First-principles data

At the RPBE//rev-vdW-DF2 level, the reaction Ru(PhEt)(chd)* + O* → Ru(cyclo[CH2CHCHCHCHCH])(PhEt)* + OH* on Ru(0001) (PhEt: ethylbenzene, chd: 1,3-cyclohexadiene) (remark: this method puts whole depositions too far uphill) shows a reaction energy with each species adsorbed separately of -0.20 eV.
At the r2SCAN+rVV10//rev-vdW-DF2 level, the surface step CH2CH* + O* → CH2C* + OH* on the (111) face of molybdenum (remark: not checked against measurements) shows a reaction energy with each species adsorbed separately of 0.15 eV.